Computed values

crystal	space group	system	theory	remark	result	measured
AuIn2Sn2	C2/m	(001) surface, 6.4 Å film	GGA-PBE	-	average nearest-neighbor distance 2.966 Å; vertical distance between the film's topmost and bottommost nuclei 4.156 Å; shortest interatomic distance 2.955 Å	-
Al2 As2 In2 P1 Sb1	Pm	-	r²SCAN	-	unit-cell edge length a 5.926 Å; b-axis lattice constant 4.198 Å; lattice parameter c 8.444 Å; conventional unit cell angle β 90.30 °	-
neighborite (NaMgF3)	-	(001) face, slab thickness = 8.0 Å	r²SCAN	-	calculated energy gap 6.73 eV	-
Mg1 Se4 Sn3	Pm-3m	-	MACE-MPA-0 (machine-learned potential)	-	cell volume per atom 26.2 Å3/atom	-
Ge1 Si1 W1(010) surface	Cm	slab thickness = 6.9 Å	GGA-PBEsol	-	work function Φ 4.42 eV	-
N2 Sc1 Y1(010) surface	C2/m	slab thickness = 8.3 Å	GGA-PBEsol	-	ionisation energy 2.96 eV	-
Cd1 Se1 Sn2 Te2	P3m1	As substitutional on Se (AsSe), substituted fraction x = 1/4	GGA-PBEsol	doubtful	DOS near EF (about ±0.4 eV) 0.277 states/eV per atom	-
Mo2 S1 Se3	P2/m	atomically thin sheet, number of layers: 1	r2SCAN+D3(BJ)	-	ΔHf -0.74 eV per atom	-
orthorhombic CaF2(010) surface	-	slab thickness = 7.1 Å	GGA-PBE	doubtful: it includes the strain energy of another functional's geometry	surface energy 0.48 J/m2	CaF2 (phase not stated): surface energy = 0.45 J/m² (78 K)
Ga1 Se1	P63/mmc	-	MS2	-	calculated energy gap 0.00 eV	Ga1 Se1 (phase not stated): band gap = 2.01 eV
Al2 As3 Ga1(11-20) surface	P3m1	slab thickness = 4.0 Å	r2SCAN+D4	doubtful: it includes the strain energy of another functional's geometry	surface energy 0.75 J/m2	-
As3 Ga3 In1 Sb1(010) surface	Cm	slab thickness = 8.3 Å	WC	doubtful: it includes the strain energy of another functional's geometry	surface energy 0.54 J/m2	-
TaSi2	-	(0001) film, about 9 Å thick, with W for the outermost Ta	GGA-PBE	-	calculated energy gap 0.00 eV	-
Au3 Cu1 Sn4	C2/m	-	PET-MAD-S 1.6 (machine-learned potential)	-	ΔHf -0.09 eV per atom	-
Ba1 Ga1 Pt1 Zn1	R3m	-	r²SCAN	doubtful	DOS near EF (about ±0.4 eV) 0.461 states/eV per atom	-
CuPt-ordered In2AsSb(11-20) surface	-	slab thickness = 4.4 Å	vdW-DF-C09	doubtful: it includes the strain energy of another functional's geometry	surface energy 0.49 J/m2	-